According to SevenNet-l3i5+D3(BJ) (machine-learned potential), a neutral Hf vacancy defect in HfZrO4 [#115] (24-atom cell, chemical potentials of the pure elements) has a formation enthalpy of 16.75 eV. At the r2SCAN level, the (11-20) surface of SnGeSSe [R3m] (8.0 Å film) shows a calculated direct band gap of 1.326 eV. At the PBEsol level, delafossite PtCoO2 shows a mean atomic volume of 10.1 A^3/atom. At the PBE level, VNbO5 [P2/m] shows a calculated bandgap of 1.02 eV.